Compound & Space group & System & Theory & Result \\
\hline
MnSiS3 & - & sheet & GGA-PBE & net spin moment 0.48 μB/atom \\
SnSi2O6 & C2 & - & GGA-PBE & average volume per atom 14.9 A^3/atom \\